First-principles data

r2SCAN meta-GGA run on Sc3NbO [Pm-3m] finished: density of states within about 0.4 eV of the Fermi energy = 1.035 states/eV per atom
DFT (PBEsol) run on AlHf2Ge4 [P-4m2, No. 115], substitutional Zr impurity at the Hf site, substituted fraction x = 1/8 finished: density of states within about 0.4 eV of the Fermi energy = 0.258 states/eV per atom
DFT (PBEsol) run on GaCu2LaGe [I4mm, No. 107], substitutional Sn impurity at the Ga site, substituted fraction x = 1/5 finished: density of states within about 0.4 eV of the Fermi energy = 0.372 states/eV per atom
HSE06 hybrid DFT run on Cu7Ag2 [R-3, No. 148], substitutional Pd impurity at the Cu site (next to 6 Ag and 6 Cu), substituted fraction x = 1/28 finished: density of states within about 0.4 eV of the Fermi energy = 0.235 states/eV per atom